First-principles data

Calculations on tetragonal Ru4Rh5 (space group No. 139) with vdW-DF3-opt1 yield a density of states within about 0.2 eV of the Fermi energy of 0.948 states/eV per atom.
With r2SCAN meta-GGA, we obtain for the point defect F_{O} (site 4 of 4) in triclinic K6CuSi2O8 (space group No. 2) (1 in every 16 substituted) a substitutional energy of -0.60 eV.
With EV93, we obtain for the neutral point defect Mn_{Ni} in rhombohedral MnNiF6 (space group No. 148) (32-atom host supercell) a theoretical largest energy gap near the Fermi level of 0.461 eV and a theoretical energy separation between the highest filled and lowest empty states of 0.301 eV.
With r²SCAN+D3(BJ), we obtain for monoclinic TaSn2S3TeSe2 (space group No. 8) a mixing energy relative to TaSn2S3Se3 and TaSn2S3Te3 in the Cm structure of 0.037 meV/atom.
Calculations on the neutral point defect Mn_{Al} in tetragonal MnGaAl (space group No. 131) (24-atom host supercell, chemical potentials taken from the elemental phases) with PET-OMat-S (machine-learned potential) yield a formation enthalpy of 1.28 eV.
Calculations on the point defect Pd_{Pt} (site 1 of 2) in rhombohedral Pt4Cu3 (space group No. 146) (1 in every 16 substituted) with PET-OMat-S (machine-learned potential) yield a substitutional energy of 0.02 eV.
With HSE06 hybrid DFT, we obtain for Cd4S3Te (space group Pm) a theoretical largest energy gap near the Fermi level of 1.241 eV and a theoretical energy separation between the highest filled and lowest empty states of 1.241 eV.
With DFT-LDA, we obtain for the orthorhombic WMoGe2Si2(010) surface (space group No. 38) (4.6 Å thick) (remark: doubtful: it includes the strain energy of another functional's geometry) a γ_surf of 2.18 J m-2.
Calculations on a neutral Fe vacancy in Zr2FeAl3 (space group R-3m) (24-atom cell, from the pure elements) with HSE06 hybrid DFT (remark: doubtful: it includes the strain energy of another functional's geometry) yield a formation enthalpy of 1.47 eV.
With vdW-DF3-opt2, we obtain for a neutral Pd-on-Ti antisite in Sr2TiPd3As4 (space group P-4m2) (40-atom cell) a density of states within about 0.4 eV of the Fermi energy of 0.422 states/eV per atom.
With HSE06 hybrid DFT, we obtain for Ni substituting for Rh in ScHfIrRh (space group F-43m) (1 in 8) a substitutional energy of 1.09 eV.
Calculations on orthorhombic CaPtGe (space group No. 44) with PET-OMAD-S (machine-learned potential) yield a heat of formation of -0.92 eV per atom.